{"compound": "MnNdSi", "space_group": "No. 129", "method": "r2SCAN", "remark": "4f moments left out", "net magnetization [μ_B/atom]": 0.00}
{"compound": "CuNi3O4", "space_group": "Pm-3m", "method": "r2SCAN", "net magnetization [μ_B/atom]": 0.00}
{"compound": "Co₅Fe₄Mn", "space_group": "No. 83", "method": "r2SCAN", "net magnetization [μ_B/atom]": 2.39}
{"compound": "wurtzite MnO", "space_group": "P63mc", "method": "r²SCAN+U", "net magnetization [μ_B/atom]": 0.00}
{"compound": "MnCsCl₄", "space_group": "No. 123", "method": "r²SCAN+U+rVV10", "net magnetization [μ_B/atom]": 0.67}
{"compound": "B2 OsHf", "method": "r2SCAN", "net magnetization [μ_B/atom]": 0.00}
{"compound": "BeFe₂Ti", "space_group": "No. 225", "method": "r2SCAN", "remark": "the magnetic order is undecided", "net magnetization [μ_B/atom]": 0.49}
{"compound": "AlSr₃O₄F", "space_group": "No. 140", "method": "r2SCAN", "net magnetization [μ_B/atom]": 0.00}
{"compound": "B2 LuIr", "space_group": "Pm-3m", "method": "r2SCAN", "net magnetization [μ_B/atom]": 0.00}
{"compound": "lithium hafnate", "space_group": "No. 15", "method": "r2SCAN", "net magnetization [μ_B/atom]": 0.00}
{"compound": "SrCoO2", "space_group": "P4/nmm", "method": "r2SCAN", "net magnetization [μ_B/atom]": 0.00}
{"compound": "FeRbF₃", "space_group": "No. 65", "method": "r²SCAN+U", "net magnetization [μ_B/atom]": 0.00, "measured": "FeRbF3 (phase not stated): saturation moment per atom = 0.103 μB (1.46 K, weak spontaneous moment)"}